How well do first-principles methods describe PrPt (Cmcm)?

Formation energy
- calculated, r2SCAN+rVV10: -1.174 eV/atom
- calculated, r2SCAN: -1.224 eV/atom
- calculated, PBEsol: -1.034 eV/atom
- lab: -206.9 kJ/mol, or -1.072 eV/atom (formation enthalpy, 298 K, high temperature calorimetry)